Computed values

According to r²SCAN, Rh₃B₂ in #167 has a plasma frequency of 4.33 eV, a rms Fermi velocity of 4.46 ×10⁵ m/s, a resistivity times mean free path of 12.4 ×10⁻¹⁶ Ω m², a lowest plasma frequency of 4.31 eV, a highest plasma frequency of 4.37 eV and a resistivity times mean free path along best axis of 12.1 ×10⁻¹⁶ Ω m².
At the r²SCAN level, Hf4GeSi in I422 shows a volume of 18.9 Å³ per atom.
According to r²SCAN, Rb2CaNpO6 in Fm-3m has a field gradient Vzz (Rb) of 0.00 ×10²¹ V/m², a field gradient Vzz (Ca) of 0.00 ×10²¹ V/m², a field gradient Vzz (Np) of 0.00 ×10²¹ V/m², a field gradient Vzz (O) of 4.00 ×10²¹ V/m², a field gradient's asymmetry (O) of 0.00 and a quadrupole coupling size (O) of 2.47 MHz.
At the r2SCAN+rVV10 level, Sn₅Te₇ in #164 shows an interband ε2 (0.5 eV) of 50, an interband ε2 (0.75 eV) of 19, an interband ε2 (1 eV) of 11, an interband ε2 (1.25 eV) of 11, an interband ε2 (1.5 eV) of 14 and an interband ε2 (2 eV) of 14.
At the r2SCAN+rVV10 level, Pa₂In₂Se₅ in #64 shows an energy above hull of 69 meV/atom, a cohesive energy of 4.78 eV/atom, a density of 7.32 g/cm³ and a formation energy with spin-orbit coupling of -1.168 eV/atom.
According to r²SCAN, ZnAu₃Ca₂Ge₄ in #115 has an absorption of a small sphere in water (400 to 700 nm) of 17 μm²/μm³ and an absorption of a small sphere in water (700 to 1350 nm) of 7.6 μm²/μm³.
According to r²SCAN, Zn₄Mg₂Sr₃ in #12 has a width of hyperbolic range of 0.00 eV and a mean interband ε2 from 800 to 2500 nm of 42.
At the r²SCAN level, SnInMg in #107 shows an interband ε2 (0.5 eV) of 113, an interband ε2 (0.75 eV) of 82, an interband ε2 (1 eV) of 62, an interband ε2 (1.25 eV) of 50, an interband ε2 (1.5 eV) of 41 and an interband ε2 (2 eV) of 19.
According to r²SCAN, CaRhGa2 in Cmcm has a resistivity times mean free path along worst axis of 21.7 ×10⁻¹⁶ Ω m².
According to r²SCAN, Ca₆P₂NCl₃ in #12 has a volume of 23.4 Å³ per atom.
At the r2SCAN+rVV10 level, HfCoTe₂ in #64 shows an electrons per atom (filled shells, Te 5p) of 4.3 and a band centre from the Fermi level (filled shells, Te 5p) of -3.50 eV.
According to r2SCAN+rVV10, Rb2PdBr4 in P4/mmm has a hole mass (in the ab plane) of 14 m_e and a hole mass (along c) of 2.5 m_e.